First-principles data

According to r²SCAN, TaGa3 (I4/mmm) has a ρλ along the worst axis of 49.3 ×10⁻¹⁶ Ω m².
At the r²SCAN level, Sc6AlAs2 (P-62m) shows a ρλ along the worst axis of 53.6 ×10⁻¹⁶ Ω m² and a current spin polarization of -20 %.
According to r²SCAN, BaSc$_{2}$Pt$_{2}$ intermetallic (I4/mmm) has a ρλ along the worst axis of 33.1 ×10⁻¹⁶ Ω m².
At the r²SCAN level, TiRh$_{6}$Al$_{5}$ intermetallic (Cmmm) shows a ρλ along the worst axis of 20.9 ×10⁻¹⁶ Ω m².
At the r²SCAN level, ScCoP (scandium cobalt phosphide) (P2$_{1}$/m) shows a ρλ along the worst axis of 68.8 ×10⁻¹⁶ Ω m² and a current spin polarization of 16 %.
At the r²SCAN level, Pd7ZnSb2Te2 (I4/mmm) shows a ρλ along the worst axis of 46.1 ×10⁻¹⁶ Ω m².
According to r²SCAN+rVV10, ThBi2 (P4/nmm) has a ρλ along the worst axis of 44.1 ×10⁻¹⁶ Ω m².
According to r²SCAN, Ba$_{2}$AuZn$_{3}$Ga$_{4}$ intermetallic (P-4m2) has a ρλ along the worst axis of 26.1 ×10⁻¹⁶ Ω m².
According to r²SCAN, Cm4Rh3Cu (Pmm2) has a ρλ along the worst axis of 27.8 ×10⁻¹⁶ Ω m².
According to r²SCAN, YAg$_{2}$Au$_{8}$ intermetallic (C2/m) has a ρλ along the worst axis of 19.8 ×10⁻¹⁶ Ω m².
At the r²SCAN level, CaFe$_{6}$Ge$_{6}$ (calcium iron germanide) (Immm) shows a ρλ along the worst axis of 48.8 ×10⁻¹⁶ Ω m².
According to r²SCAN, Ca$_{2}$YAu$_{3}$ intermetallic (Cmmm) has a ρλ along the worst axis of 17.1 ×10⁻¹⁶ Ω m².
At the r²SCAN level, Hf$_{4}$NiIr intermetallic (I422) shows a ρλ along the worst axis of 16.4 ×10⁻¹⁶ Ω m² and a current spin polarization of -20 %.
According to r²SCAN, La$_{2}$Ir$_{4}$PdGe$_{3}$ (lanthanum iridium palladium germanide) (P-4m2) has a ρλ along the worst axis of 64.7 ×10⁻¹⁶ Ω m².
According to r²SCAN, Ca$_{2}$Pd$_{3}$Ga$_{4}$Si (calcium palladium gallium silicide) (P-4m2) has a ρλ along the worst axis of 41.3 ×10⁻¹⁶ Ω m².
At the r²SCAN+rVV10 level, Cu$_{2}$ScSb$_{2}$O$_{4}$Se$_{2}$ (I4/mmm) shows a ρλ along the worst axis of 430 ×10⁻¹⁶ Ω m².
According to r²SCAN, LiPdAu$_{2}$O$_{4}$ (lithium palladium gold oxide) (C2/m) has a ρλ along the worst axis of 59.7 ×10⁻¹⁶ Ω m².
According to r²SCAN+rVV10, YCuBi2 (#129) has a ρλ along the worst axis of 39.9 ×10⁻¹⁶ Ω m².
According to r²SCAN, Ca$_{4}$AuGe$_{3}$ (calcium gold germanide) (Pmm2) has a ρλ along the worst axis of 71.5 ×10⁻¹⁶ Ω m².
According to r²SCAN+rVV10, Ba$_{3}$Pd$_{6}$Sb$_{2}$As (P-3m1) has a ρλ along the worst axis of 49.9 ×10⁻¹⁶ Ω m².
At the r²SCAN level, Au4Zn5Al (C2/m) shows a ρλ along the worst axis of 13.2 ×10⁻¹⁶ Ω m².
According to r²SCAN, SrY2Ir2 (I4/mmm) has a ρλ along the worst axis of 36.8 ×10⁻¹⁶ Ω m².
According to r²SCAN, Sc4CuAu3 (R-3m) has a ρλ along the worst axis of 12.6 ×10⁻¹⁶ Ω m².
According to r²SCAN, Sr$_{2}$IrPdN (strontium iridium palladium nitride) (P4/mmm) has a ρλ along the worst axis of 117 ×10⁻¹⁶ Ω m².